According to r²SCAN, B3Ru2 (space group P6_3/mmc, no. 194) has a bulk modulus of 316 GPa.
According to r2SCAN+rVV10, PbSn2GeTe4 (space group Cm) has a bulk modulus of 35 GPa.
According to r²SCAN, LiNi3O4 (space group Pm-3m, no. 221) has a bulk modulus of 207 GPa.
At the GGA-PBEsol level, GeNTi2Zr (space group Cmcm, no. 63) shows a bulk modulus of 173 GPa.
At the r2SCAN+U level, NbO6V3 (space group R3, no. 146) shows a bulk modulus of 190 GPa.
According to GGA-PBEsol, Co3Ge2Mn3Te4 (space group P-6m2, no. 187) has a bulk modulus of 57 GPa.
At the r²SCAN level, CsNi3ScHf2Te6 (space group P31m) shows a bulk modulus of 24 GPa.
According to r2SCAN+U, CuMo2O7 (space group P2/c, no. 13) has a bulk modulus of 35 GPa.